Computed values

The (110) surface of BaAg3Sb2 (C2/m) (4.4 Å film) was studied in r2SCAN, where its surface energy γ equals 0.59 J/m².

Within r2SCAN+rVV10, the (001) surface of HfTiN2 (I41/amd) (8.7 Å film) (remark: doubtful: it includes the strain energy of another functional's geometry) is found to have a surface energy γ of 1.91 J/m².

Within r2SCAN+SOC, the (0 1 0) GaAlSSe2 surface (No. 9) (23.0 Å film) (remark: doubtful: it includes the strain energy of another functional's geometry) is found to have a surface energy γ of 0.38 J/m².

The (10-11) surface of Ta2N (P-31m) (10.0 Å film) was studied in vdW-DF-cx (remark: doubtful: it includes the strain energy of another functional's geometry), where its surface energy γ equals 3.49 J/m².

Within PBEsol, the (1 1 0) Mg3Y4Ru2 surface (No. 10) (3.4 Å film) is found to have a surface energy γ of 1.17 J/m².

Within PET-OMat-S (machine-learned potential), the (1 0 1) TaCo8 surface (No. 139) (9.6 Å film) is found to have a surface energy γ of 2.60 J/m².

the (0 1 0) ZrPtGe surface (No. 62) (7.9 Å film) was studied in r2SCAN+D3(BJ)-ATM, where its surface energy γ equals 2.35 J/m².

The (10-10) surface of HfNiGa (P-62m) (5.9 Å film) was studied in optB88-vdW (remark: doubtful: it includes the strain energy of another functional's geometry), where its surface energy γ equals 2.32 J/m².

Within LDA+U, the (100) surface of UCuPO (P4/nmm) (7.4 Å film) (remark: doubtful: it includes the strain energy of another functional's geometry) is found to have a surface energy γ of 1.65 J/m².

The (010) surface of MnNi5 (Cmmm) (15.7 Å film) was studied in HSE06 (remark: doubtful: it includes the strain energy of another functional's geometry), where its surface energy γ equals 2.00 J/m².

Within LDA, the (010) surface of K2SrCd2O4 (C2/m) (3.7 Å film) (remark: doubtful: it includes the strain energy of another functional's geometry) is found to have a surface energy γ of 0.62 J/m².

Within r2SCAN, the (0 1 0) VHf2NbC4 surface (No. 12) (6.3 Å film) (remark: doubtful: it includes the strain energy of another functional's geometry) is found to have a surface energy γ of 3.30 J/m².

the (0 0 1) ScPtAg surface (No. 129) (8.7 Å film) was studied in HSEsol+SOC (remark: doubtful: it includes the strain energy of another functional's geometry), where its surface energy γ equals 1.70 J/m².

the (1 1 0) GdAg2 surface (No. 139) (13.0 Å film) was studied in HSE06 (remark: doubtful: it includes the strain energy of another functional's geometry), where its surface energy γ equals 0.89 J/m².

Within HSEsol, the (11-20) NaGdSe2 surface (No. 166) (6.2 Å film) (remark: doubtful: it includes the strain energy of another functional's geometry) is found to have a surface energy γ of 0.89 J/m².

Within HSEsol, the (100) surface of BaAg2Al2 (P4/nmm) (6.9 Å film) (remark: doubtful: it includes the strain energy of another functional's geometry) is found to have a surface energy γ of 0.79 J/m².